Na2Bi(CO3)(PO4) in P21/m, #11 | r2SCAN | calculated smallest direct band-gap energy E_g,dir: 4.42 eV | calculated fundamental gap including spin–orbit effects: 3.60 eV
CsK2Ca2Cl7 in I4/mmm | HSE06 | calculated smallest direct band-gap energy E_g,dir: 6.50 eV | calculated fundamental gap including spin–orbit effects: 6.36 eV
Li3YSc2Te6 in C2/m, #12 | HSE06 | calculated smallest direct band-gap energy E_g,dir: 2.07 eV | calculated fundamental gap including spin–orbit effects: 1.01 eV | calculated direct gap E_g,dir with spin-orbit coupling included: 1.93 eV
NdC6N9 in Cmcm | HSE06 (remark: 4f levels left out) | calculated smallest direct band-gap energy E_g,dir: 4.85 eV
CuNiFe4O8 in C2/m, #12 | r2SCAN+U | calculated smallest direct band-gap energy E_g,dir: 0.95 eV
EuGdAlO4 in I4mm | HSE06 | calculated smallest direct band-gap energy E_g,dir: 1.22 eV
SrOsTeO6 in P312, #149 | HSE06 | calculated smallest direct band-gap energy E_g,dir: 0.41 eV
SnSe (tin selenide) in P21/m, #11 | HSE06 | calculated smallest direct band-gap energy E_g,dir: 1.07 eV | calculated fundamental gap including spin–orbit effects: 0.56 eV | calculated direct gap E_g,dir with spin-orbit coupling included: 1.01 eV [measured: SnSe (Pnma): band gap 0.9 eV (approximate); SnSe (orthorhombic, Pnma): smallest direct gap 1.2 eV (300 K)]